Simulation summary

compound, case, functional, remark, result
reaction of adsorbed cyclo[C(CHCH)CHCHCHCH] with adsorbed O to adsorbed cyclo[C(CHC)CHCHCHCH] and OH on Ni(111), -, rev-vdW-DF2, -, C-H distance in the transition state (breaking bond) 1.43 Å; H-O distance in the transition state (forming bond) 1.27 Å; magnitude of the transition state's imaginary frequency (rigid slab) 1630 cm-1; net Bader charge on the adsorbate in the transition state -1.38 e; zero-point correction to the forward barrier -0.16 eV
the reaction CH3CHNH* → CH3CNH* + H* on Rh(111), -, rev-vdW-DF2, -, C-H distance in the transition state (breaking bond) 1.40 Å; magnitude of the transition state's imaginary frequency (rigid slab) 494 cm-1; net Bader charge on the adsorbate in the transition state -0.22 e; zero-point correction to the forward barrier -0.12 eV
CH₂CHC* → CHCHC* + H* on the Al-terminated Al₃Ta(110) surface, -, rev-vdW-DF2, -, C-H distance in the transition state (breaking bond) 1.79 Å; magnitude of the transition state's imaginary frequency (rigid slab) 663 cm-1; net Bader charge on the adsorbate in the transition state -2.87 e; zero-point correction to the forward barrier -0.18 eV
the reaction cyclo[C(CH)CHCHCHCH]* → cyclo[C(C)CHCHCHCH]* + H* on Ir(211), -, rev-vdW-DF2, -, C-H distance in the transition state (breaking bond) 1.46 Å; magnitude of the transition state's imaginary frequency (rigid slab) 799 cm-1; net Bader charge on the adsorbate in the transition state -0.45 e; zero-point correction to the forward barrier -0.15 eV
dissociation of adsorbed CH₂N into adsorbed HCN and H on W(110), -, rev-vdW-DF2, -, C-H distance in the transition state (breaking bond) 1.45 Å; magnitude of the transition state's imaginary frequency (rigid slab) 730 cm-1; net Bader charge on the adsorbate in the transition state -1.40 e; zero-point correction to the forward barrier -0.16 eV
reaction Ni(Cp)* → Ni(cyclo[CCHCHCHCH])* + H* on Ni/Si-terminated NiSi(010) (axes b < a < c), -, rev-vdW-DF2, -, C-H distance in the transition state (breaking bond) 1.75 Å; magnitude of the transition state's imaginary frequency (rigid slab) 840 cm-1; net Bader charge on the adsorbate in the transition state -1.02 e; zero-point correction to the forward barrier -0.16 eV
*CHCHCHCHC → *CCHCHCHC + *H on theta-CuAl₂(001) (Al-terminated), -, rev-vdW-DF2, -, C-H distance in the transition state (breaking bond) 1.61 Å; magnitude of the transition state's imaginary frequency (rigid slab) 934 cm-1; net Bader charge on the adsorbate in the transition state -4.06 e; zero-point correction to the forward barrier -0.16 eV
reaction dmbd* → CH3C(CH2)C(CH2)CH2* + H* on Ru(10-15), "dmbd: 2,3-dimethylbutadiene", rev-vdW-DF2, -, C-H distance in the transition state (breaking bond) 1.47 Å; magnitude of the transition state's imaginary frequency (rigid slab) 776 cm-1; net Bader charge on the adsorbate in the transition state -0.36 e; zero-point correction to the forward barrier -0.14 eV
the reaction MoO2(acac)2* + O* → MoO2(CH3C(O)CHC(CH2)O)(acac)* + OH* on Mo(111), acac: acetylacetonate, rev-vdW-DF2, -, C-H distance in the transition state (breaking bond) 1.42 Å; H-O distance in the transition state (forming bond) 1.27 Å; magnitude of the transition state's imaginary frequency (rigid slab) 1474 cm-1; net Bader charge on the adsorbate in the transition state -4.08 e; zero-point correction to the forward barrier -0.13 eV
the reaction CHNH* → CNH* + H* on Mo/N-terminated β-Mo2N(001), -, rev-vdW-DF2, -, C-H distance in the transition state (breaking bond) 1.55 Å; magnitude of the transition state's imaginary frequency (rigid slab) 765 cm-1; net Bader charge on the adsorbate in the transition state -1.15 e; zero-point correction to the forward barrier -0.13 eV
the reaction CH3C(CH2)CCH* → CH2C(CH2)CCH* + H* on Ru/Si-terminated CsCl-type RuSi(110), -, rev-vdW-DF2, -, C-H distance in the transition state (breaking bond) 1.70 Å; magnitude of the transition state's imaginary frequency (rigid slab) 663 cm-1; net Bader charge on the adsorbate in the transition state -1.58 e; zero-point correction to the forward barrier -0.21 eV
CH₃CH₂CH₂_ads → CH₃CHCH₂_ads + H_ads on silicon-terminated TiSi₂(111) with the C54 structure, -, rev-vdW-DF2, -, C-H distance in the transition state (breaking bond) 1.79 Å; magnitude of the transition state's imaginary frequency (rigid slab) 764 cm-1; net Bader charge on the adsorbate in the transition state -0.57 e; zero-point correction to the forward barrier -0.19 eV
the reaction CpH* → (Cp)* + H* on Si-terminated tetragonal MoSi2(112), -, rev-vdW-DF2, -, C-H distance in the transition state (breaking bond) 1.63 Å; magnitude of the transition state's imaginary frequency (rigid slab) 607 cm-1; net Bader charge on the adsorbate in the transition state -1.10 e; zero-point correction to the forward barrier -0.18 eV
CH₃CHC* dissociation to CH₂CHC* + H* over ε-TaN(101̄1) with N termination, -, rev-vdW-DF2, -, C-H distance in the transition state (breaking bond) 1.60 Å; magnitude of the transition state's imaginary frequency (rigid slab) 976 cm-1; net Bader charge on the adsorbate in the transition state -1.30 e; zero-point correction to the forward barrier -0.11 eV
reaction Ru(EtCp)2* → Ru(cyclo[C(CHCH3)CHCHCHCH])(EtCp)* + H* on Al-terminated RuAl(100), -, rev-vdW-DF2, -, C-H distance in the transition state (breaking bond) 1.54 Å; magnitude of the transition state's imaginary frequency (rigid slab) 1290 cm-1; net Bader charge on the adsorbate in the transition state -0.70 e; zero-point correction to the forward barrier -0.18 eV
dissociation of adsorbed CH₃CH₂CH into adsorbed CH₃CH₂C and H on Co(0001), -, rev-vdW-DF2, -, C-H distance in the transition state (breaking bond) 1.50 Å; magnitude of the transition state's imaginary frequency (rigid slab) 613 cm-1; net Bader charge on the adsorbate in the transition state -0.42 e; zero-point correction to the forward barrier -0.08 eV
dissociation of cyclo[C(CH₂)CHCHCHCH]* into cyclo[C(CH)CHCHCHCH]* and H* on the Ni-terminated (100) slab of δ-Ni₂Si (b < a < c), -, rev-vdW-DF2, -, C-H distance in the transition state (breaking bond) 2.07 Å; magnitude of the transition state's imaginary frequency (rigid slab) 286 cm-1; net Bader charge on the adsorbate in the transition state -0.55 e; zero-point correction to the forward barrier -0.16 eV
the reaction CH3CH(CH3)NC(CH3)NC(CH2)CH3* + O* → CH3CH(CH2)NC(CH3)NC(CH2)CH3* + OH* on Cu(111), -, rev-vdW-DF2, -, C-H distance in the transition state (breaking bond) 1.46 Å; H-O distance in the transition state (forming bond) 1.20 Å; magnitude of the transition state's imaginary frequency (rigid slab) 1385 cm-1; net Bader charge on the adsorbate in the transition state -1.39 e; zero-point correction to the forward barrier -0.17 eV
decomposition of adsorbed CH₃CH₂CH₂CH to adsorbed CH₃CH₂CH₂C and adsorbed H on silicon-terminated HfSi(210) (indexed with b < c < a), -, rev-vdW-DF2, -, C-H distance in the transition state (breaking bond) 1.77 Å; magnitude of the transition state's imaginary frequency (rigid slab) 1096 cm-1; net Bader charge on the adsorbate in the transition state -1.59 e; zero-point correction to the forward barrier -0.16 eV
CH₃C(O)CHCC* → CH₂C(O)CHCC* + H* on the Si-terminated CoSi₂(111) surface, -, rev-vdW-DF2, -, C-H distance in the transition state (breaking bond) 1.56 Å; magnitude of the transition state's imaginary frequency (rigid slab) 1156 cm-1; net Bader charge on the adsorbate in the transition state -3.03 e; zero-point correction to the forward barrier -0.19 eV
*Ir(CH₂CHCH₂)₃ → *Ir(CH₂CHCH₂)₂(CH₂CHCH) + *H on the Al/Ir-terminated IrAl(110) facet, -, rev-vdW-DF2, "the barrier may be too low, as DFT didn't follow the whole path", C-H distance in the transition state (breaking bond) 1.57 Å; magnitude of the transition state's imaginary frequency (rigid slab) 600 cm-1; net Bader charge on the adsorbate in the transition state 0.21 e; zero-point correction to the forward barrier -0.09 eV
CH₃CH(CH₃)N* → CH₃C(CH₃)N* + H* on the Si-terminated NiSi₂(111) surface, -, rev-vdW-DF2, -, C-H distance in the transition state (breaking bond) 1.42 Å; magnitude of the transition state's imaginary frequency (rigid slab) 822 cm-1; net Bader charge on the adsorbate in the transition state -1.19 e; zero-point correction to the forward barrier -0.19 eV
*CH₃CH₂C → *CH₃CHC + *H on the Co/Si-terminated CoSi(100) facet, -, rev-vdW-DF2, -, C-H distance in the transition state (breaking bond) 1.67 Å; magnitude of the transition state's imaginary frequency (rigid slab) 626 cm-1; net Bader charge on the adsorbate in the transition state -1.51 e; zero-point correction to the forward barrier -0.12 eV